Calculated properties

According to HSE06 hybrid DFT, K$_{2}$Na$_{2}$SeTe in P4mm has a computed smallest direct gap of 2.750 eV.
According to r2SCAN meta-GGA, Br$_{7}$IMg$_{2}$V$_{2}$ in Cm (remark: not the ground state) has a largest local magnetic moment (spin contribution) of 2.699 μ_B.
At the LDA (VWN) level, Ca$_{2}$LaO$_{6}$Ta in R$\bar{3}$ (at 20 GPa) shows a computed band gap E$_{g}$ of 3.56 eV.
According to r2SCAN meta-GGA, CdGe$_{2}$PdY in F222 has a volume per atom of 19.4 Å^3/atom.
At the DFT (PBEsol) level, CdSb$_{4}$SeTl$_{4}$ in R3m shows a lowest Γ-point phonon frequency excluding acoustic modes (imaginary reported as negative) of 17.63 cm⁻¹.
At the DFT (PBEsol) level, Ti$_{4}$W in C2/m (cell parameters taken from WMo$_{4}$) (remark: without LO-TO splitting) shows a highest phonon wavenumber at q = 0 (without LO–TO splitting) of 249 cm⁻¹.
At the r²SCAN+rVV10 level, Ca$_{2}$Ni$_{2}$Ru in Immm shows a heat of formation of 0.00 eV atom⁻¹.
At the HSE06 hybrid DFT level, CuIn$_{3}$IrTi$_{3}$ in P$\bar{6}$ shows a computed band gap E$_{g}$ of 0.00 eV.
According to r2SCAN meta-GGA, Ca$_{3}$Hf$_{2}$Sb$_{6}$Zr in Cm has a volume per atom of 28.5 Å^3/atom.
According to HSE06 hybrid DFT, CdPdAu6 in I4/mmm has an average DOS within approximately ±0.2 eV of the Fermi level of 0.286 states/eV per atom.
At the DFT (PBEsol) level, Cd$_{2}$PbS$_{3}$ in Imm2 (uniaxially strained by +1.5% along [001]) shows a lowest Γ-point phonon frequency excluding acoustic modes (imaginary reported as negative) of 25.71 cm⁻¹, a mean electronic dielectric constant ε$_{∞}$ of 6.578 and a direction-averaged n(0) of 2.565.
According to PBE0, O$_{3}$SbSc in R3m has a volume per atom of 14.9 Å^3/atom.
At the HSEsol level, AuCaSi in P$\bar{6}$m2 (cell parameters taken from SrAuSi) shows an average DOS within approximately ±0.2 eV of the Fermi level of 0.372 states/eV per atom and an average band velocity magnitude at E$_{F}$ of 8.132 10⁵ m/s.
According to HSE06 hybrid DFT, Ge$_{2}$P$_{4}$RuSn$_{2}$ in P1 has a heat of formation of -0.23 eV atom⁻¹.
According to v2-sregTM, As$_{2}$In$_{3}$N in P3m1 (under uniaxial strain of +3% in the [0001] direction, other dimensions fixed) has an average DOS within approximately ±0.2 eV of the Fermi level of 0.142 states/eV per atom.
According to HSE06 hybrid DFT, Li2HfZn2In in I4/mmm has a computed band gap E$_{g}$ of 0.00 eV.
At the PET-OMat-S (machine-learned potential) level, Au$_{6}$BSn$_{2}$ in Fm$\bar{3}$m shows a lowest Γ-point phonon frequency excluding acoustic modes (imaginary reported as negative) of 25.66 cm⁻¹.
According to r2SCAN meta-GGA, Ba$_{2}$InSiZn$_{2}$ in P$\bar{6}$m2 has an average DOS within approximately ±0.2 eV of the Fermi level of 0.488 states/eV per atom.
According to MACE-MPA-0 (machine-learned potential), B$_{3}$CPt$_{8}$ in P4/mmm has a volume per atom of 13.1 Å^3/atom.
According to r2SCAN meta-GGA, HgP$_{4}$Sn$_{2}$Zn in I$\bar{4}$ has a m$_{e}$* of 0.05 m_e.
At the HSE06 hybrid DFT level, Al$_{5}$As$_{3}$NP in Cm shows a m$_{e}$* of 0.45 m_e.
According to HSE06 hybrid DFT, Cu$_{2}$O in Pn$\bar{3}$m (at 4 GPa) has a computed band gap E$_{g}$ of 2.06 eV. Measurements on Cu2O (Pn-3m) at ambient pressure find a band gap of 2.1 eV (direct).
According to PET-MAD-S 1.6 (machine-learned potential), AsGa$_{2}$In$_{2}$Sb$_{3}$ in P3m1 (+3% equibiaxial strain in (0001)) has an E$_{strain}$ of 16.06 meV atom⁻¹ and an average in-plane normal stress (+ tensile, − compressive) of 2.728 GPa.
According to r2SCAN meta-GGA, Ti2Rh2Co3Ni in Fmmm (+2.4% uniaxial strain along [001], other dimensions held) has a lowest Γ-point phonon frequency excluding acoustic modes (imaginary reported as negative) of 99.47 cm⁻¹.